We ran ωB97X-D3(BJ) on gaseous SF4Br (name: bromotetrafluorosulfur) (remark: a species has a lower, rearranged form; the neutral has a lower form) and found that its S–F distance (center to ligand) is 1.625 Å, its S-Br internuclear distance is 2.184 Å, its bond angle ∠(Br–S–F) is 93 degrees, its smallest ∠(F–S–F) is 90 degrees and its widest F–S–F angle is 174 degrees.